{"compound": "F atom transfer from adsorbed Al(C₂H₅)F to the Al-terminated Al₃Ti(110) surface, leaving Al(C₂H₅)*", "method": "harmonic transition-state theory on r²SCAN+rVV10//rev-vdW-DF2", "remark": "the same calculation in rev-vdW-DF2 missed its lab check on barriers", "log₁₀ of the forward rate constant k_f (s⁻¹) at 200 °C": 6.6, "log₁₀ of the forward rate constant k_f (s⁻¹) at 300 °C": 7.8, "log₁₀ of the forward rate constant k_f (s⁻¹) at 400 °C": 8.6, "log10 of the backward rate constant in site⁻¹ s⁻¹ at 300 °C and unit coverages": 11.3}
{"compound": "wurtzite GaN with Li on 4.17% of the cation sites and P on 4.17% of the cation sites", "system": "stress-free, one quasi-random Ga44Li2P2N48 cell, single domain", "method": "HSE06 hybrid DFT", "remark": "not checked against measurements", "elastic stiffness constant C11 [GPa]": 348, "elastic stiffness constant C12 [GPa]": 126, "elastic stiffness constant C13 [GPa]": 92, "elastic stiffness constant C33 [GPa]": 380, "elastic stiffness constant C44 [GPa]": 97}
{"compound": "non-crystalline In–Ga–Zn oxide with [In]:[Ga]:[Zn] = 1:3:2", "system": "Zn atom (neighbours O at 1.87, 1.91 and 2.07 Å; nearest metal In at 2.93 Å; 2.19 Å from the defect) at an O vacancy (charge +1; the missing O was bonded to 2 In, 1 Ga and 1 Zn; nearest metals In at 2.1 Å, Zn at 2.2 Å, In at 2.4 Å, Ga at 3.0 Å and Zn at 3.1 Å)", "method": "r2SCAN meta-GGA", "remark": "not checked against measurements; a learned potential made the glass; the isotropic part lacks core polarization; this form is never the stable one in HSE06", "a_iso(⁶⁷Zn) [MHz]": 178, "smallest-magnitude ⁶⁷Zn A-tensor principal component [MHz]": 170, "principal value of A(⁶⁷Zn) with the second-largest magnitude [MHz]": 172, "principal ⁶⁷Zn hyperfine coupling constant of largest magnitude [MHz]": 193}
{"compound": "amorphous SiO₂ with 4.1 OH/nm²", "system": "band of the rock of CH3 bonded to N (mixed with the rock of CH3 bonded to C; the higher in wavenumber of 2 such; 2 modes per cell) at the reacting site after the step O-H* + O-Hf(NEtMe)3* → (O)2Hf(NEtMe)2* + HNEtMe (earlier: Hf(NEtMe)4 binds at O-H and loses NEtMe as HNEtMe), A_cell = 1.5 nm²", "method": "DFT (PBEsol)", "remark": "not checked against measurements; one small patch, and a learned potential made the glass; the product may have lower forms; rough, from few k-points", "total in-plane IR intensity per cell (both components added) [km/mol]": 39}
{"compound": "the reaction AlH2(dmap)* → AlH(dmap)* + H* on Al/Ni-terminated NiAl(110)", "system": "dmap: 1-dimethylamino-2-propoxide", "method": "optB88-vdW//rev-vdW-DF2", "remark": "the same calculation in rev-vdW-DF2 missed its lab check", "activation energy from the adsorbed reactant [eV]": 0.18, "transition-state energy relative to the gas-phase reactant [eV]": -1.99}
{"compound": "uncovered Cu(111) surface", "system": "reaction aniline → NHPh* + H* (dissociative adsorption), lateral cell area of 0.88 nm²", "method": "r²SCAN+rVV10", "Bader net atomic charge on the reacting Cu atom, transition state [e]": 0.12, "Bader net atomic charge on the reacting N atom, transition state [e]": -1.12, "Bader net atomic charge on the reacting H atom, transition state [e]": -0.03}
{"compound": "gaseous CoHCl2", "system": "name: dichlorohydridocobalt", "method": "ωB97X-D3(BJ)", "mode 1 harmonic frequency (6 modes sorted low to high) [1/cm]": 102, "mode 2 harmonic frequency (6 modes sorted low to high) [1/cm]": 124, "mode 3 harmonic frequency (6 modes sorted low to high) [1/cm]": 359, "mode 4 harmonic frequency (6 modes sorted low to high) [1/cm]": 440, "mode 5 harmonic frequency (6 modes sorted low to high) [1/cm]": 523, "mode 6 harmonic frequency (6 modes sorted low to high) [1/cm]": 1991}
{"compound": "electron-impact dissociative attachment of Ta(CF₃)Cl₄ gas forming Ta(CF₃)Cl₃ and Cl⁻", "method": "ωB97M-V//ωB97X-D3(BJ)", "remark": "not checked against measurements", "thermodynamic threshold (T = 0 K) [eV]": 0.05}
{"compound": "amorphous In-Ga-Zn oxide (In:Ga:Zn = 4:2:3)", "system": "O atom (bonded to 1 In and 2 Ga at 1.81 to 2.10 Å), defect-free, quenched sample 6", "method": "r²SCAN with semicore states", "remark": "such values missed their lab check; a learned potential made the glass", "C_Q(¹⁷O) [MHz]": 5.17}
{"compound": "diamond-cubic Ge", "system": "germanium vacancy (VGe), at the measured lattice, charge -1, spin 1/2, about Cs symmetry, nucleus: Ge with 3 Ge at 2.51 to 2.53 Å, 3.35 Å from the atom with the most spin", "method": "HSE06 hybrid DFT", "remark": "probably depends on the cell's size; sensitive to the k-mesh; rough, as it's sensitive to the k-mesh; the isotropic part lacks core polarization", "⁷³Ge principal hyperfine coupling constant of smallest magnitude [MHz]": -21.0, "⁷³Ge principal hyperfine coupling constant of intermediate magnitude [MHz]": -22.4, "largest-magnitude principal value of the ⁷³Ge hyperfine tensor [MHz]": -23.1}
{"compound": "ceria (CeO₂)", "space_group": "Fm3̄m", "system": "aluminum in an interstitial position (Alᵢ)", "method": "r²SCAN with HSE06 band edges", "remark": "a lower state may be missing; a further charge may be stable", "highest stable defect charge state [e]": 3, "minimum stable charge q_min [e]": 1}
{"compound": "amorphous form of InGaZnO₄", "system": "O atom (bonded to 2 In and 2 Zn; 3.48 Å from the defect) at interstitial H (charge +1; as a hydroxyl; nearest metals Zn at 2.3 Å, In at 2.5 Å, In at 2.6 Å, Ga at 2.8 Å and Zn at 3.0 Å)", "method": "r2SCAN meta-GGA", "remark": "not checked against measurements; a learned potential made the glass; without the cell's charged background, about 0.2 eV higher per unit of positive charge; with the core hole its sign may differ", "initial-state O 1s core-level shift (CLS) from the mean O binding energy in the defect-free film [eV]": -0.25, "defect-induced initial-state shift in the O 1s binding energy of the same atom [eV]": 0.14}
{"compound": "zircon-type ZrSiO₄", "system": "substitutional arsenic impurity at the oxygen site (AsO)", "method": "DD-RSH-CAM", "remark": "an unsure finite-size correction; this method missed its lab check", "transition level (5+/3+) above E_v [eV]": 3.57, "transition level (5+/3+) below E_c [eV]": 4.41}
{"compound": "3-layer stack of H-MoTe2 in AbA BcB CbC stacking", "system": "stacking order: bottom → top, anions: uppercase", "method": "r²SCAN+rVV10", "remark": "not checked against measurements", "CBM weight on layer 2 from the bottom [%]": 45, "CBM weight on layer 3 from the bottom [%]": 26}
{"compound": "Pt", "space_group": "Fm3̄m", "system": "vanadium replacing platinum at the intrinsic stacking fault on the (111) plane", "method": "RPBE on r²SCAN geometries", "remark": "not checked against measurements; this method finds another magnetic state", "ΔE_seg (site adjacent to the fault plane, nearest position, negative = segregation favored) [eV]": -0.003, "ΔE_seg (most favorable site near the fault, negative = segregation favored) [eV]": -0.032}
{"compound": "solid In(iPr-guan)3", "system": "molecular crystal, space group P-1, 2 formula units per primitive cell", "method": "rev-vdW-DF2", "average indium–nitrogen bond length [Å]": 2.293, "min. intermol. H-H dist. [Å]": 2.22, "shortest intermolecular C···H distance [Å]": 2.83, "min. intermol. C-C dist. [Å]": 3.55}